DFT results

[LAK on r2SCAN geometries] amorphous Ga-Zn oxide (Ga:Zn = 5:1), O atom (bonded to 2 Ga and 2 Zn; 2.78 Å from the defect) at an O vacancy with one H 2.9 Å away (charge -1; as H on metal; the missing O was bonded to 3 Ga; the metals nearest to the vacant site are Ga at 1.6 Å, Ga at 1.6 Å, Ga at 2.1 Å, Ga at 3.4 Å and Ga at 3.4 Å) (remark: such values missed their lab check; a learned potential made the glass; metals trap two of the electrons): ¹⁷O quadrupolar coupling constant C_Q = -1.67 MHz
[HSE06 on r2SCAN geometries] amorphous In-Ga-Zn oxide (In:Ga:Zn = 2:1:2), O atom (bonded to 2 Ga and 2 Zn at 1.90 to 2.05 Å), defect-free, quenched sample 6 (remark: such values missed their lab check; a learned potential made the glass): ¹⁷O quadrupolar coupling constant C_Q = -2.42 MHz
[HSE06 on r2SCAN geometries] amorphous Ga-Zn oxide (Ga:Zn = 1:1), O atom (bonded to 1 Ga and 3 Zn at 1.80 to 2.22 Å), defect-free, quenched sample 5 (remark: such values missed their lab check; a learned potential made the glass): ¹⁷O quadrupolar coupling constant C_Q = -3.35 MHz
[DFT (r2SCAN)] non-crystalline Ga-Zn oxide of metal composition Ga:Zn = 2:1, O atom (bonded to 2 Ga and 1 Zn; 2.60 Å from the defect) at interstitial H (charge -1; as a hydroxyl; nearest metals Ga at 2.4 Å, Ga at 2.5 Å, Ga at 2.6 Å, Ga at 2.8 Å and Zn at 3.0 Å) (remark: such values missed their lab check; a learned potential made the glass; metals trap two of the electrons; includes a lasting rearrangement of the glass): ¹⁷O quadrupolar coupling constant C_Q = 5.32 MHz, electric-field-gradient (EFG) asymmetry η = 0.62
[HSE06 on r2SCAN geometries] a-In–Ga–Zn–O with cation ratio In:Ga:Zn = 4:1:1, O atom (bonded to 4 In; 2.88 Å from the defect) at an O vacancy (charge +2; the missing O was bonded to 4 In; nearest metals In at 2.0 Å, In at 2.6 Å, In at 2.6 Å, In at 2.7 Å and In at 3.6 Å) (remark: such values missed their lab check; a learned potential made the glass; includes a lasting rearrangement of the glass): ¹⁷O quadrupolar coupling constant C_Q = -4.20 MHz
[DFT (r2SCAN)] amorphous In-Ga-Zn oxide (In:Ga:Zn = 3:1:2), O atom (bonded to 2 In and 1 Zn; 3.06 Å from the defect) at an O vacancy (charge +2; the missing O was bonded to 2 In and 1 Zn; nearest metals Zn at 2.2 Å, In at 2.6 Å, In at 2.6 Å, Zn at 2.9 Å and In at 3.1 Å) (remark: such values missed their lab check; a learned potential made the glass): ¹⁷O quadrupolar coupling constant C_Q = 5.42 MHz, electric-field-gradient (EFG) asymmetry η = 0.66
[DFT (r2SCAN)] non-crystalline In-Zn oxide of metal composition In:Zn = 2:1, O atom (bonded to 3 In and 1 Zn at 2.09 to 2.20 Å), defect-free, quenched sample 3 (remark: such values missed their lab check; a learned potential made the glass): ¹⁷O quadrupolar coupling constant C_Q = 3.36 MHz, electric-field-gradient (EFG) asymmetry η = 0.40
[LAK on r2SCAN geometries] a-In–Ga–Zn–O with cation ratio In:Ga:Zn = 5:1:3, O atom (bonded to 1 In, 1 Ga and 1 Zn; 3.01 Å from the defect) at an O vacancy holding one H (charge -1; as H on metal; the missing O was bonded to 4 In; nearest metals In at 1.8 Å, In at 1.9 Å, In at 2.1 Å, In at 2.8 Å and Ga at 3.7 Å) (remark: such values missed their lab check; a learned potential made the glass; it may ionize in a larger cell; metals trap two of the electrons, and in HSE06 such forms are almost never as stable as charge +1): ¹⁷O quadrupolar coupling constant C_Q = -4.94 MHz
[HSE06 on r2SCAN geometries] a-In–Ga–Zn–O with cation ratio In:Ga:Zn = 1:3:6, O atom (bonded to 4 Zn; 3.98 Å from the defect) at interstitial H (charge -1; as a hydroxyl; nearest metals Ga at 2.3 Å, Zn at 2.3 Å, Zn at 2.6 Å, Zn at 2.7 Å and Zn at 2.8 Å) (remark: such values missed their lab check; a learned potential made the glass; metals trap two of the electrons, and in HSE06 such forms are almost never as stable as charge +1): ¹⁷O quadrupolar coupling constant C_Q = 1.53 MHz
[HSE06 on r2SCAN geometries] non-crystalline In-Ga oxide of metal composition In:Ga = 2:1, O atom (bonded to 4 In at 2.06 to 2.42 Å), defect-free, quenched sample 8 (remark: such values missed their lab check; a learned potential made the glass; the sign means little, as η is near 1): ¹⁷O quadrupolar coupling constant C_Q = 2.36 MHz
[DFT (r2SCAN)] In2O3 in the amorphous state, O atom (bonded to 4 In at 2.08 to 2.51 Å), defect-free, quenched sample 6 (remark: such values missed their lab check; a learned potential made the glass): ¹⁷O quadrupolar coupling constant C_Q = 2.87 MHz, electric-field-gradient (EFG) asymmetry η = 0.14
[LAK on r2SCAN geometries] amorphous In-Zn oxide (In:Zn = 1:3), O atom (bonded to 1 In and 3 Zn; 3.46 Å from the defect) at an O vacancy (charge +2; the missing O was bonded to 4 Zn; nearest metals Zn at 1.5 Å, Zn at 1.9 Å, Zn at 2.8 Å, Zn at 2.9 Å and Zn at 3.0 Å) (remark: such values missed their lab check; a learned potential made the glass; includes a lasting rearrangement of the glass): ¹⁷O quadrupolar coupling constant C_Q = -3.51 MHz
[DFT (r2SCAN)] amorphous In-Zn oxide (In:Zn = 5:1), O atom (bonded to 4 In at 2.07 to 2.26 Å), defect-free, quenched sample 3 (remark: such values missed their lab check; a learned potential made the glass): ¹⁷O quadrupolar coupling constant C_Q = -1.79 MHz, electric-field-gradient (EFG) asymmetry η = 0.62
[HSE06 on r2SCAN geometries] a-In–Ga–Zn–O with cation ratio In:Ga:Zn = 1:1:2, O atom (neighbours Ga at 1.94 Å (which has 4 O), Zn at 2.00 Å (4 O), Zn at 2.02 Å (3 O), Zn at 2.04 Å (4 O); 2.5 Å from the defect) at an O vacancy (charge 0; the missing O was bonded to 2 In and 2 Zn; nearest metals Zn at 1.6 Å, In at 1.9 Å, In at 2.4 Å, Zn at 2.6 Å and Ga at 3.3 Å) (remark: such values missed their lab check; a learned potential made the glass): ¹⁷O quadrupolar coupling constant C_Q = 2.48 MHz, electric-field-gradient (EFG) asymmetry η = 0.83
[DFT (r2SCAN)] non-crystalline In-Ga oxide of metal composition In:Ga = 1:5, O atom (bonded to 2 In and 1 Ga at 1.86 to 2.13 Å), defect-free, quenched sample 8 (remark: such values missed their lab check; a learned potential made the glass): ¹⁷O quadrupolar coupling constant C_Q = 5.21 MHz, electric-field-gradient (EFG) asymmetry η = 0.59
[DFT (r2SCAN)] non-crystalline In-Zn oxide of metal composition In:Zn = 1:1, O atom (bonded to 2 In and 2 Zn; to 2 In and 1 Zn without the defect; 2.70 Å from the defect) at an O vacancy with one H 2.2 Å away (charge -1; as H on metal; the missing O was bonded to 2 In and 1 Zn; the metals nearest to the vacant site are Zn at 1.7 Å, In at 1.7 Å, In at 1.9 Å, Zn at 3.1 Å and Zn at 3.5 Å) (remark: such values missed their lab check; a learned potential made the glass; it may ionize in a larger cell; metals trap two of the electrons, and in HSE06 such forms are almost never as stable as charge +1): ¹⁷O quadrupolar coupling constant C_Q = -3.04 MHz, electric-field-gradient (EFG) asymmetry η = 0.79
[HSE06 on r2SCAN geometries] non-crystalline Ga-Zn oxide of metal composition Ga:Zn = 1:5, O atom (bonded to 4 Zn at 1.94 to 2.11 Å), defect-free, quenched sample 7 (remark: such values missed their lab check; a learned potential made the glass; the sign means little, as η is near 1): ¹⁷O quadrupolar coupling constant C_Q = 2.04 MHz
[HSE06 on r2SCAN geometries] non-crystalline Ga-Zn oxide of metal composition Ga:Zn = 1:2, O atom (bonded to 1 Ga and 3 Zn at 1.84 to 2.09 Å), defect-free, quenched sample 7 (remark: such values missed their lab check; a learned potential made the glass): ¹⁷O quadrupolar coupling constant C_Q = 3.53 MHz
[LAK on r2SCAN geometries] non-crystalline In-Zn oxide of metal composition In:Zn = 1:5, O atom (bonded to 1 In and 3 Zn; 2.13 Å from the defect) at an O vacancy with one H 4.0 Å away (charge -1; as H on metal; the missing O was bonded to 4 Zn; the metals nearest to the vacant site are In at 1.9 Å, Zn at 2.0 Å, Zn at 2.0 Å, Zn at 2.0 Å and In at 3.2 Å) (remark: such values missed their lab check; a learned potential made the glass; it may ionize in a larger cell; metals trap two of the electrons, and in HSE06 such forms are almost never as stable as charge +1): ¹⁷O quadrupolar coupling constant C_Q = 1.86 MHz
[HSE06 on r2SCAN geometries] a-In–Ga–Zn–O with cation ratio In:Ga:Zn = 3:1:1, O atom (bonded to 2 In, 1 Ga and 1 Zn at 1.86 to 2.48 Å), defect-free, quenched sample 6 (remark: such values missed their lab check; a learned potential made the glass): ¹⁷O quadrupolar coupling constant C_Q = -3.31 MHz
[LAK on r2SCAN geometries] amorphous In-Ga-Zn oxide (In:Ga:Zn = 3:2:1), O atom (bonded to 2 In and 1 Ga; 3.16 Å from the defect) at an O vacancy (charge +2; the missing O was bonded to 1 In and 2 Ga; nearest metals Ga at 1.7 Å, In at 2.4 Å, Ga at 2.9 Å, Ga at 3.0 Å and In at 3.4 Å) (remark: such values missed their lab check; a learned potential made the glass; includes a lasting rearrangement of the glass): ¹⁷O quadrupolar coupling constant C_Q = 4.31 MHz
[DFT (r2SCAN)] non-crystalline In-Ga oxide of metal composition In:Ga = 1:1, O atom (bonded to 2 In and 1 Ga; 3.22 Å from the defect) at an O vacancy (charge 0; the missing O was bonded to 2 In and 1 Ga; nearest metals Ga at 1.6 Å, In at 2.0 Å, In at 2.3 Å, In at 3.6 Å and In at 3.7 Å) (remark: such values missed their lab check; a learned potential made the glass): ¹⁷O quadrupolar coupling constant C_Q = 3.92 MHz, electric-field-gradient (EFG) asymmetry η = 0.71
[DFT (r2SCAN)] a-In–Ga–Zn–O with cation ratio In:Ga:Zn = 10:1:1, O atom (bonded to 2 In and 1 Ga; 3.31 Å from the defect) at an O vacancy with one H 2.3 Å away (charge -1; as H on metal; the missing O was bonded to 3 In; the metals nearest to the vacant site are In at 1.5 Å, In at 1.9 Å, In at 2.3 Å, In at 3.1 Å and In at 3.5 Å) (remark: such values missed their lab check; a learned potential made the glass; it may ionize in a larger cell; metals trap two of the electrons, and in HSE06 such forms are almost never as stable as charge +1; the sign means little, as η is near 1): ¹⁷O quadrupolar coupling constant C_Q = 3.61 MHz, electric-field-gradient (EFG) asymmetry η = 0.93
[HSE06 on r2SCAN geometries] non-crystalline In-Ga oxide of metal composition In:Ga = 1:2, O atom (bonded to 1 In and 2 Ga; 2.54 Å from the defect) at interstitial H (charge -1; as H on metal; nearest metals Ga at 1.6 Å, Ga at 2.2 Å, Ga at 2.6 Å, In at 2.8 Å and Ga at 3.1 Å) (remark: such values missed their lab check; a learned potential made the glass; usually not the lowest form at this charge): ¹⁷O quadrupolar coupling constant C_Q = 5.73 MHz